DFT results

Within r2SCAN meta-GGA, VNi3Al2 in P4/mmm is found to have a ρλ figure of merit along the worst transport axis of 27.8 ×10⁻¹⁶ Ω m².